First-principles data

amorphous In-Zn oxide (In:Zn = 1:3), Zn atom (bonded to 4 O; 3.65 Å from the defect) at interstitial H (charge +1; as a hydroxyl; nearest metals Zn at 2.5 Å, Zn at 2.5 Å, Zn at 2.5 Å, Zn at 2.6 Å and Zn at 2.7 Å) by LAK on r2SCAN geometries (remark: such values missed their lab check; a learned potential made the glass) => nuclear quadrupole coupling constant C_Q of ⁶⁷Zn -13.1 MHz